r²SCAN predicts that Mo_i in monoclinic HfO2 (N↑ − N↓ equivalent to 1 μB at q = -3 and 0 μB at q = -4) (remark: one charge is never the lowest (negative U); one charge would lose its carrier to a band; from an extrapolated curve; such barriers missed their lab check, and real ones can be far lower) has a Marcus capture barrier (electron capture at charge -3) of 0.36 eV.

r²SCAN gives an O atom (bonded to 2 In and 1 Zn; 2.93 Å from the defect) at interstitial H (charge +1; as a hydroxyl; nearest metals Zn at 2.4 Å, In at 2.6 Å, In at 2.7 Å, Ga at 2.9 Å and In at 3.4 Å) in underdense amorphous InGaZnO4 of density 5.53 g/cm³ (remark: such values missed their lab check; a learned potential made the glass; includes a lasting rearrangement of the glass; the sign means little, as η is near 1) a quadrupole coupling C_Q of ¹⁷O of 4.46 MHz and a field-gradient asymmetry η of 0.94.

LAK ΔSCF on r2SCAN geometries gives an O atom (neighbours Ga at 1.90 Å (which has 5 O), Zn at 1.91 Å (5 O), In at 2.08 Å (5 O); 2.57 Å from the defect) at an O vacancy (charge +2; the missing O was bonded to 3 In and 1 Zn; nearest metals In at 2.4 Å, In at 2.5 Å, In at 2.6 Å, Zn at 2.8 Å and In at 3.5 Å) in amorphous oxide with a metal composition of In:Ga:Zn = 3:1:2 (remark: not checked against measurements; a learned potential made the glass; without the cell's charged background, about 0.2 eV higher per unit of positive charge) a core-level O 1s binding-energy shift (relative to its element's mean in the defect-free film) of 0.04 eV.

a collision-limit estimate on ωB97M-V//PBE0-D3(BJ) gives the gas-phase reaction Sn(tBu)4 → Sn(tBu)3 + tBu (remark: not checked against measurements) a log10 of an upper bound on the high-pressure rate constant in s⁻¹ (200 °C) of -5.1, a log10 of an upper bound on the high-pressure rate constant in s⁻¹ (300 °C) of -0.5 and a log10 of an upper bound on the high-pressure rate constant in s⁻¹ (400 °C) of 2.8.